| Formula | Case | Functional | Remark | Average Z*_Born(Ga) [e] | Average Z*_Born(Hf) [e] | Average Z*_Born(Zr) [e] | Average Z*_Born(P) [e] | Average Z*_Born(O) [e] |
|---|---|---|---|---|---|---|---|---|
| monoclinic (P21/c) Hf0.5Zr0.5O2 with Ga on 6.25% of the cation sites and P on 6.25% of the cation sites | stress-free, one quasi-random Hf14Zr14Ga2P2O64 cell | r2SCAN+rVV10 | - | 3.54 | 5.18 | 5.21 | 4.04 | -2.51 |
| tetragonal (P42/nmc) Hf0.5Zr0.5O2 with Ga on 3.12% of the cation sites and P on 3.12% of the cation sites | stress-free, one quasi-random Hf15Zr15GaPO64 cell | r2SCAN+rVV10 | the tetragonal cell is distorted, and is tetragonal only on average | 3.38 | 5.29 | 5.36 | 4.11 | -2.61 |